transition-state theory on ωB97M-V//r2SCAN+rVV10 predicts that the reaction O-H* + BuCCH → O-(BuCCH·H)* (BuCCH = 1-hexyne) on amorphous SiO2 film surface with an areal OH density of 4.1/nm² (surface cell area 1.45 nm², p = 10 Pa) (remark: r2SCAN+rVV10 missed its lab check on sticking probabilities; one patch of a glass that a learned potential made; the slab has a lower form) has a log10 of the net rate per site in s⁻¹, ignoring competing reactions (150 °C) of -11.4, a log10 of the net rate per site in s⁻¹, ignoring competing reactions (250 °C) of -9.5, a log10 of the net rate per site in s⁻¹, ignoring competing reactions (350 °C) of -8.2 and a log10 of the net rate per site in s⁻¹, ignoring competing reactions (450 °C) of -7.3.
transition-state theory on rev-vdW-DF2//r2SCAN+rVV10 gives the reaction Ru(chd)(CO)3 → Ru(chd)(CO)2* + CO* (Ru(chd)(CO)3 = tricarbonyl(1,3-cyclohexadiene)ruthenium) on bare (110) face of tungsten (surface cell area 1.13 nm², p = 10 Pa) (remark: this method missed its lab check on sticking probabilities; the product can fall back, so it assumes a further step that takes 1 s) a log10 of the net rate per site in s⁻¹, ignoring competing reactions (150 °C) of 2.8, a log10 of the net rate per site in s⁻¹, ignoring competing reactions (250 °C) of 2.4, a log10 of the net rate per site in s⁻¹, ignoring competing reactions (350 °C) of 2.1 and a log10 of the net rate per site in s⁻¹, ignoring competing reactions (450 °C) of 1.9.